Q: What does scalar-relativistic PBE0 give for an isolated pair of neutral Pt and Hg atoms (lowest electronic state found, relative to the separate atoms) (remark: not checked against measurements; lacks spin-orbit coupling, which matters here)?
A: The interaction energy ΔE_int at 2 Å is 2.883 eV, the interaction energy ΔE_int at 2.2 Å is 0.235 eV and the interaction energy ΔE_int at 2.4 Å is -0.588 eV.

Task: estimate the scalar-relativistic ωB97M-V result for the Se–Rh pair (neutral atoms, isolated) (lowest-energy state found, with respect to the isolated atoms) (remark: not checked against measurements).
Answer: interaction energy ΔE_int at 1.3 Å 38.89 eV, interaction energy ΔE_int at 1.4 Å 22.94 eV, interaction energy ΔE_int at 1.5 Å 12.82 eV, interaction energy ΔE_int at 1.6 Å 6.357 eV, interaction energy ΔE_int at 1.8 Å -0.284 eV and interaction energy ΔE_int at 2 Å -2.614 eV

Task: estimate the scalar-relativistic LDA result for the Te–Hf pair (neutral atoms, isolated) (lowest-energy state found, with respect to the isolated atoms) (remark: not checked against measurements; lacks spin-orbit coupling, which matters here).
Answer: interaction energy ΔE_int at 1.8 Å 6.210 eV, interaction energy ΔE_int at 2 Å -1.300 eV, interaction energy ΔE_int at 2.2 Å -4.516 eV and interaction energy ΔE_int at 2.4 Å -5.552 eV

Q: What does scalar-relativistic LDA give for the S–Mo pair (neutral atoms, isolated) (lowest-energy state found, with respect to the isolated atoms) (remark: not checked against measurements)?
A: The interaction energy ΔE_int at 0.5 Å is 1237.9 eV, the interaction energy ΔE_int at 0.6 Å is 710.7 eV, the interaction energy ΔE_int at 0.7 Å is 435.9 eV, the interaction energy ΔE_int at 0.8 Å is 274.7 eV, the interaction energy ΔE_int at 0.9 Å is 172.0 eV and the interaction energy ΔE_int at 1 Å is 105.8 eV.

Task: estimate the scalar-relativistic LDA result for an isolated pair of neutral C and Cl atoms (lowest electronic state found, relative to the separate atoms) (remark: not checked against measurements).
Answer: interaction energy ΔE_int at 0.8 Å 65.42 eV, interaction energy ΔE_int at 0.9 Å 35.62 eV, interaction energy ΔE_int at 1 Å 17.57 eV, interaction energy ΔE_int at 1.1 Å 6.950 eV, interaction energy ΔE_int at 1.2 Å 0.848 eV and interaction energy ΔE_int at 1.3 Å -2.547 eV

Task: estimate the scalar-relativistic MP2 result for the H–Mo pair (neutral atoms, isolated) (lowest-energy state found, with respect to the isolated atoms) (remark: not checked against measurements).
Answer: interaction energy ΔE_int at 0.7 Å 36.84 eV, interaction energy ΔE_int at 0.8 Å 21.73 eV, interaction energy ΔE_int at 0.9 Å 12.66 eV, interaction energy ΔE_int at 1 Å 6.981 eV, interaction energy ΔE_int at 1.1 Å 3.346 eV and interaction energy ΔE_int at 1.2 Å 1.011 eV

Task: estimate the scalar-relativistic PBE0 result for the N–Ca pair (neutral atoms, isolated) (lowest-energy state found, with respect to the isolated atoms) (remark: not checked against measurements).
Answer: interaction energy ΔE_int at 0.35 Å 920.9 eV, interaction energy ΔE_int at 0.4 Å 667.9 eV, interaction energy ΔE_int at 0.45 Å 501.0 eV, interaction energy ΔE_int at 0.6 Å 219.6 eV, interaction energy ΔE_int at 0.7 Å 122.9 eV and interaction energy ΔE_int at 0.8 Å 68.97 eV

Task: estimate the scalar-relativistic PBE0 result for an isolated pair of neutral Mn and Cd atoms (lowest electronic state found, relative to the separate atoms) (remark: not checked against measurements).
Answer: interaction energy ΔE_int at 1.3 Å 43.73 eV, interaction energy ΔE_int at 1.4 Å 30.13 eV, interaction energy ΔE_int at 1.5 Å 20.58 eV, interaction energy ΔE_int at 1.6 Å 14.04 eV, interaction energy ΔE_int at 1.8 Å 6.695 eV and interaction energy ΔE_int at 2 Å 3.325 eV

Q: What does scalar-relativistic ωB97M-V give for an isolated pair of neutral Sr and Ag atoms (lowest electronic state found, relative to the separate atoms) (remark: not checked against measurements)?
A: The interaction energy ΔE_int at 2.2 Å is 1.094 eV, the interaction energy ΔE_int at 2.4 Å is -0.031 eV and the interaction energy ΔE_int at 2.6 Å is -0.620 eV.

Q: What does scalar-relativistic PBE0 give for the Ar–Sc pair (neutral atoms, isolated) (lowest-energy state found, with respect to the isolated atoms) (remark: not checked against measurements)?
A: The interaction energy ΔE_int at 0.2 Å is 7385.2 eV, the interaction energy ΔE_int at 0.25 Å is 4761.1 eV, the interaction energy ΔE_int at 0.3 Å is 3161.5 eV, the interaction energy ΔE_int at 0.35 Å is 2164.6 eV, the interaction energy ΔE_int at 0.4 Å is 1539.8 eV and the interaction energy ΔE_int at 0.45 Å is 1130.6 eV.

Q: What does scalar-relativistic LDA give for a pair of neutral Tl atoms in vacuum (lowest-energy state found, with respect to the isolated atoms) (remark: not checked against measurements)?
A: The interaction energy ΔE_int at 0.45 Å is 8430.5 eV, the interaction energy ΔE_int at 0.5 Å is 5893.2 eV, the interaction energy ΔE_int at 0.6 Å is 3136.9 eV, the interaction energy ΔE_int at 0.7 Å is 1792.2 eV, the interaction energy ΔE_int at 0.8 Å is 1063.3 eV and the interaction energy ΔE_int at 0.9 Å is 652.1 eV.

Task: estimate the scalar-relativistic r²SCAN result for the Sr–Cs pair (neutral atoms, isolated) (lowest-energy state found, with respect to the isolated atoms) (remark: not checked against measurements).
Answer: interaction energy ΔE_int at 3.75 Å 0.216 eV, interaction energy ΔE_int at 4 Å 0.011 eV and interaction energy ΔE_int at 4.4 Å -0.172 eV

Q: What does scalar-relativistic Hartree-Fock give for an isolated pair of neutral Ru and Tl atoms (lowest electronic state found, relative to the separate atoms) (remark: not checked against measurements; lacks spin-orbit coupling, which matters here)?
A: The interaction energy ΔE_int at 1.1 Å is 191.0 eV, the interaction energy ΔE_int at 1.2 Å is 127.1 eV, the interaction energy ΔE_int at 1.3 Å is 85.62 eV, the interaction energy ΔE_int at 1.4 Å is 58.38 eV, the interaction energy ΔE_int at 1.5 Å is 40.24 eV and the interaction energy ΔE_int at 1.6 Å is 27.28 eV.

Task: estimate the scalar-relativistic Hartree-Fock result for the B–Bi pair (neutral atoms, isolated) (lowest-energy state found, with respect to the isolated atoms) (remark: not checked against measurements; lacks spin-orbit coupling, which matters here).
Answer: interaction energy ΔE_int at 1.4 Å 11.83 eV, interaction energy ΔE_int at 1.5 Å 7.613 eV, interaction energy ΔE_int at 1.6 Å 4.767 eV, interaction energy ΔE_int at 1.8 Å 1.130 eV and interaction energy ΔE_int at 2 Å -0.137 eV

Q: What does scalar-relativistic r²SCAN give for the H–Ar pair (neutral atoms, isolated) (lowest-energy state found, with respect to the isolated atoms) (remark: not checked against measurements)?
A: The interaction energy ΔE_int at 2 Å is 0.308 eV, the interaction energy ΔE_int at 2.2 Å is 0.156 eV, the interaction energy ΔE_int at 2.4 Å is 0.073 eV and the interaction energy ΔE_int at 2.6 Å is 0.029 eV.

Q: What does scalar-relativistic LDA give for the N–Zn pair (neutral atoms, isolated) (lowest-energy state found, with respect to the isolated atoms) (remark: not checked against measurements)?
A: The interaction energy ΔE_int at 0.125 Å is 10059.0 eV, the interaction energy ΔE_int at 0.15 Å is 7254.1 eV, the interaction energy ΔE_int at 0.2 Å is 4105.8 eV, the interaction energy ΔE_int at 0.25 Å is 2548.0 eV, the interaction energy ΔE_int at 0.3 Å is 1702.9 eV and the interaction energy ΔE_int at 0.35 Å is 1192.3 eV.

Task: estimate the scalar-relativistic Hartree-Fock result for the Rb–Te pair (neutral atoms, isolated) (lowest-energy state found, with respect to the isolated atoms) (remark: not checked against measurements).
Answer: interaction energy ΔE_int at 2.2 Å 3.945 eV, interaction energy ΔE_int at 2.4 Å 1.459 eV and interaction energy ΔE_int at 2.6 Å 0.075 eV

Task: estimate the scalar-relativistic MP2 result for the He–Rb pair (neutral atoms, isolated) (lowest-energy state found, with respect to the isolated atoms) (remark: not checked against measurements).
Answer: interaction energy ΔE_int at 0.3 Å 657.3 eV, interaction energy ΔE_int at 0.35 Å 475.1 eV, interaction energy ΔE_int at 0.4 Å 354.3 eV, interaction energy ΔE_int at 0.45 Å 267.8 eV, interaction energy ΔE_int at 0.5 Å 204.1 eV and interaction energy ΔE_int at 0.6 Å 122.1 eV

Q: What does scalar-relativistic Hartree-Fock give for the Ne–Sb pair (neutral atoms, isolated) (lowest-energy state found, with respect to the isolated atoms) (remark: not checked against measurements)?
A: The interaction energy ΔE_int at 0.2 Å is 9270.4 eV, the interaction energy ΔE_int at 0.25 Å is 5708.1 eV, the interaction energy ΔE_int at 0.3 Å is 3770.5 eV, the interaction energy ΔE_int at 0.35 Å is 2633.5 eV, the interaction energy ΔE_int at 0.4 Å is 1890.2 eV and the interaction energy ΔE_int at 0.45 Å is 1369.1 eV.

Task: estimate the scalar-relativistic ωB97M-V result for an isolated pair of neutral Cl and Ag atoms (lowest electronic state found, relative to the separate atoms) (remark: not checked against measurements).
Answer: interaction energy ΔE_int at 0.25 Å 8487.4 eV, interaction energy ΔE_int at 0.3 Å 5654.9 eV, interaction energy ΔE_int at 0.35 Å 3901.4 eV, interaction energy ΔE_int at 0.4 Å 2722.1 eV, interaction energy ΔE_int at 0.45 Å 1956.6 eV and interaction energy ΔE_int at 0.5 Å 1445.0 eV

Q: What does scalar-relativistic PBE0 give for the Cu–I pair (neutral atoms, isolated) (lowest-energy state found, with respect to the isolated atoms) (remark: not checked against measurements)?
A: The interaction energy ΔE_int at 1.3 Å is 37.74 eV, the interaction energy ΔE_int at 1.4 Å is 23.19 eV, the interaction energy ΔE_int at 1.5 Å is 13.74 eV, the interaction energy ΔE_int at 1.6 Å is 7.543 eV, the interaction energy ΔE_int at 1.8 Å is 0.812 eV and the interaction energy ΔE_int at 2 Å is -1.946 eV.

Task: estimate the scalar-relativistic LDA result for the Kr–Ba pair (neutral atoms, isolated) (lowest-energy state found, with respect to the isolated atoms) (remark: not checked against measurements).
Answer: interaction energy ΔE_int at 0.8 Å 593.8 eV, interaction energy ΔE_int at 0.9 Å 381.0 eV, interaction energy ΔE_int at 1 Å 256.5 eV, interaction energy ΔE_int at 1.1 Å 178.2 eV, interaction energy ΔE_int at 1.2 Å 125.9 eV and interaction energy ΔE_int at 1.3 Å 89.30 eV

Q: What does scalar-relativistic PBE0 give for a pair of neutral Ar atoms in vacuum (lowest-energy state found, with respect to the isolated atoms) (remark: the same calculation in r2SCAN missed its lab check on noble gases' repulsion below 80 eV)?
A: The interaction energy ΔE_int at 1.6 Å is 15.37 eV, the interaction energy ΔE_int at 1.8 Å is 8.363 eV, the interaction energy ΔE_int at 2 Å is 4.389 eV, the interaction energy ΔE_int at 2.2 Å is 2.234 eV, the interaction energy ΔE_int at 2.4 Å is 1.107 eV and the interaction energy ΔE_int at 2.6 Å is 0.534 eV.

Task: estimate the scalar-relativistic PBE0 result for the Ne–Mn pair (neutral atoms, isolated) (lowest-energy state found, with respect to the isolated atoms) (remark: not checked against measurements).
Answer: interaction energy ΔE_int at 0.4 Å 1021.2 eV, interaction energy ΔE_int at 0.45 Å 715.2 eV, interaction energy ΔE_int at 0.5 Å 510.9 eV, interaction energy ΔE_int at 0.6 Å 279.1 eV, interaction energy ΔE_int at 0.7 Å 167.3 eV and interaction energy ΔE_int at 0.8 Å 108.0 eV

Q: What does scalar-relativistic CCSD(T) give for an isolated pair of neutral P and Pb atoms (lowest electronic state found, relative to the separate atoms) (remark: not checked against measurements)?
A: The interaction energy ΔE_int at 0.5 Å is 1796.5 eV, the interaction energy ΔE_int at 0.6 Å is 1021.7 eV, the interaction energy ΔE_int at 0.7 Å is 617.0 eV, the interaction energy ΔE_int at 0.8 Å is 376.5 eV and the interaction energy ΔE_int at 0.9 Å is 232.8 eV.

Task: estimate the scalar-relativistic Hartree-Fock result for the Be–Rb pair (neutral atoms, isolated) (lowest-energy state found, with respect to the isolated atoms) (remark: not checked against measurements).
Answer: interaction energy ΔE_int at 0.1 Å 10258.7 eV, interaction energy ΔE_int at 0.125 Å 7099.5 eV, interaction energy ΔE_int at 0.15 Å 5131.6 eV, interaction energy ΔE_int at 0.2 Å 2954.5 eV, interaction energy ΔE_int at 0.25 Å 1891.0 eV and interaction energy ΔE_int at 0.3 Å 1308.0 eV

Q: What does scalar-relativistic r²SCAN give for the Ga–In pair (neutral atoms, isolated) (lowest-energy state found, with respect to the isolated atoms) (remark: not checked against measurements)?
A: The interaction energy ΔE_int at 0.3 Å is 9354.2 eV, the interaction energy ΔE_int at 0.35 Å is 6266.6 eV, the interaction energy ΔE_int at 0.4 Å is 4401.3 eV, the interaction energy ΔE_int at 0.45 Å is 3147.0 eV, the interaction energy ΔE_int at 0.5 Å is 2237.1 eV and the interaction energy ΔE_int at 0.6 Å is 1205.3 eV.

Q: What does scalar-relativistic r²SCAN give for the Si–Ni pair (neutral atoms, isolated) (lowest-energy state found, with respect to the isolated atoms) (remark: not checked against measurements)?
A: The interaction energy ΔE_int at 0.5 Å is 767.4 eV, the interaction energy ΔE_int at 0.6 Å is 442.4 eV, the interaction energy ΔE_int at 0.7 Å is 261.5 eV, the interaction energy ΔE_int at 0.8 Å is 150.0 eV, the interaction energy ΔE_int at 0.9 Å is 86.31 eV and the interaction energy ΔE_int at 1 Å is 50.84 eV.

Task: estimate the scalar-relativistic MP2 result for an isolated pair of neutral Rb and W atoms (lowest electronic state found, relative to the separate atoms) (remark: not checked against measurements; lacks spin-orbit coupling, which matters here).
Answer: interaction energy ΔE_int at 1.8 Å 8.439 eV, interaction energy ΔE_int at 2 Å 3.803 eV and interaction energy ΔE_int at 2.2 Å 1.761 eV

Task: estimate the scalar-relativistic r²SCAN result for an isolated pair of neutral S and Kr atoms (lowest electronic state found, relative to the separate atoms) (remark: not checked against measurements).
Answer: interaction energy ΔE_int at 1.1 Å 77.71 eV, interaction energy ΔE_int at 1.2 Å 50.88 eV, interaction energy ΔE_int at 1.3 Å 33.02 eV, interaction energy ΔE_int at 1.4 Å 21.31 eV, interaction energy ΔE_int at 1.5 Å 13.70 eV and interaction energy ΔE_int at 1.6 Å 8.794 eV

Task: estimate the scalar-relativistic CCSD(T) result for an isolated pair of neutral Zn and Kr atoms (lowest electronic state found, relative to the separate atoms) (remark: not checked against measurements).
Answer: interaction energy ΔE_int at 0.8 Å 317.6 eV, interaction energy ΔE_int at 0.9 Å 190.3 eV, interaction energy ΔE_int at 1 Å 119.7 eV, interaction energy ΔE_int at 1.1 Å 78.03 eV, interaction energy ΔE_int at 1.2 Å 52.04 eV and interaction energy ΔE_int at 1.3 Å 35.20 eV

Task: estimate the scalar-relativistic ωB97M-V result for the W–Hg pair (neutral atoms, isolated) (lowest-energy state found, with respect to the isolated atoms) (remark: not checked against measurements).
Answer: interaction energy ΔE_int at 0.45 Å 7787.6 eV, interaction energy ΔE_int at 0.5 Å 5444.4 eV, interaction energy ΔE_int at 0.6 Å 2784.0 eV, interaction energy ΔE_int at 0.7 Å 1540.8 eV, interaction energy ΔE_int at 0.8 Å 891.3 eV and interaction energy ΔE_int at 0.9 Å 533.1 eV